Formula	Space group	Case	Functional	Remark	Result
NbRbCl₆	#166	-	HSE06	-	lattice constant a 10.02 Å; lattice constant c 8.736 Å; density 2.566 g/cm³; mean distance to the nearest neighbour 2.505 Å; shortest distance between two atoms 2.354 Å
Ir₃Ti₄	#2	neutral Ir-site vacancy (site 3 of 3), titanium-rich, 28 atoms/cell	optB88-vdW	doubtful: it includes the strain energy of another functional's geometry	formation energy 0.24 eV
Nb2Pd9Bi	P4/mmm	Sc substituting for Nb, 1 in 4	r2SCAN-L	doubtful: it includes the strain energy of another functional's geometry	substitution energy -2.31 eV
Pd₁₆Ta₂Ti₉	#8	near configuration	r2SCAN+SOC	-	density of states within about 0.4 eV of the Fermi level 0.716 states/eV per atom